Crystal  Symmetry  lab value  Method  Elastic shear modulus [GPa]  E [GPa]
monoclinic CuIn3Se5  Pm  -  r²SCAN+rVV10  19  49
monoclinic K2MnBAsO6  P21  -  r²SCAN+U  17  45
orthorhombic Sc2GeTe  Cmcm  -  r²SCAN  39  98
Al2SiO4F2  Pnma  Young's modulus 300 GPa (topaz)  r²SCAN  116  282
triclinic Na4W5S20  P1  -  r²SCAN  12  30
orthorhombic KYMnO4  Pbcm  -  r²SCAN  54  138
hexagonal Ba3Pt2TiO9  P63/mmc  -  r²SCAN  57  151
tetragonal Lu3Si2  P4/mbm  -  r²SCAN  57  140
orthorhombic AcTaO4  Pnma  -  r²SCAN+rVV10  63  160
orthorhombic GdTiTaO6 (gadolinium titanium tantalate)  Pnc2  -  r²SCAN  81  210
triclinic KIn3CrMo11S12  P1  -  r²SCAN+rVV10  24  62
perovskite Mn2CrSbO6  -  -  r²SCAN+U  94  243
natisite-type lithium titanosilicate  -  -  r²SCAN  69  171
YPd5Hg2  I4/mmm  -  r²SCAN  41  110
hexagonal AlSF  P-6m2  -  r²SCAN  38  101
rhombohedral KErTe2  R-3m  -  r²SCAN+rVV10  21  53